Computed values

r²SCAN on HSE06 geometries run on 4H-silicon carbide [P6₃mc], Rh_Si, 4H polytype, charge -1, spin 1, on the hexagonal site of Si, about Cs symmetry, nucleus: C with 3 Si at 1.83 to 1.84 Å and 1 Rh at 2.06 Å, 2.06 Å from the atom with the most spin (remark: the ground state is unsure) finished: Voronoi atomic spin population ρ = 0.193 electrons
PBEsol on HSE06 geometries run on baddeleyite-type hafnium oxide, Al_Hf-In_Hf complex, charge -1, spin 1/2, about C1 symmetry, nucleus: Hf with 7 O at 2.07 to 2.21 Å, 3.13 Å from the atom with the most spin (remark: this charge is never the stable one) finished: Voronoi atomic spin population ρ = -0.003 electrons